DFT results

1. trigonal diniobium nitride (No. 162), vacancy-mediated nickel diffusion, on Nb's site, paired with a vacancy of Nb, rich limits set by the pure elements or spontaneous vacancies, ignoring other compounds: r2SCAN (remark: this method missed its lab check; diffusion in real samples may be far faster) Q with thermal equilibrium vacancies (Nb-rich limit) 5.48 eV, Q with thermal equilibrium vacancies (N-rich limit) 3.90 eV
2. cubic nickel monoaluminide (No. 221), vacancy-mediated tungsten diffusion, on Al's site, paired with a vacancy of Al, rich limits set by the pure elements or spontaneous vacancies, ignoring other compounds: r2SCAN (remark: this method missed its lab check; diffusion in real samples may be far faster) Q with thermal equilibrium vacancies (Ni-rich limit) 3.28 eV, Q with thermal equilibrium vacancies (Al-rich limit) 4.34 eV